hybrid DFT (HSE06) predicts that the (10-11) surface of Co2Sb3 (space group R-3c) (5.2 Å film) has a theoretical band-gap energy of 0.00 eV. hybrid DFT (HSE06) predicts that a selenium substitutional on iodine in a sheet of RhClI2 (substituted fraction x = 1/16) has an E_vac − E_CBM of 4.97 eV. hybrid DFT (HSE06) gives a chromium substitutional on molybdenum (next to 6 Se) in a sheet of Mo2NbSe4Te2 (substituted fraction x = 1/6) (remark: doubtful: it includes the strain energy of another functional's geometry) a ΔE_sub of 1.81 eV. MS1 predicts that Ir2La5 (space group C2/c) has an average DOS within approximately ±0.4 eV of the Fermi level of 1.035 states/eV per atom. HISS gives the Ni3Pd4TiGe4 (001) surface (space group P-42m) (12.8 Å thick film) a theoretical band-gap energy of 0.00 eV. hybrid DFT (HSE06) predicts that a neutral germanium vacancy (5-fold site) in Ir5Ge7 (space group I4mm) (supercell of 36 atoms) has an average DOS within approximately ±0.4 eV of the Fermi level of 0.261 states/eV per atom. EAM (force field) gives Ni12Co3Fe (space group Amm2) a polycrystalline shear wave velocity of 2.964 km/s and an elastic Debye temperature θD of 443.9 K. DFT-PBEsol predicts that a neutral sulfur vacancy (site 2 of 4) in ordered Sn0.8Ge0.2S0.8Se0.2 (space group Cm) (30-atom cell, μi = μi(pure element)) has a ΔEf of 1.96 eV.